* Fe11Ti(PO4)8 in P-1: r2SCAN+U formation energy from the elements -2.20 eV per atom
* (100)-oriented BiTeSe4 surface in P2/m: optB86b-vdW workfunction 5.77 eV
* Hf10TaNbSi20As4 in P-1: DFT-r2SCAN bulk modulus K 140 GPa
* (110)-oriented Sn7GeO16 surface in Immm: DFT-r2SCAN surface energy 1.38 J/m2
* MgVOsIr in F-43m, compare: mixture: DFT-PBEsol GGA-PBEsol bandgap E_g 0.00 eV
* (113)-oriented FeNi6Si surface in P4/mmm: DFT-r2SCAN surface energy 2.34 J/m2
* (013)-oriented SrY4O6 surface in Cmcm: DFT-r2SCAN workfunction 3.25 eV
* Bi16NiPtTi14O56 in C2: DFT-r2SCAN magnetization M 0.02 Bohr magnetons per atom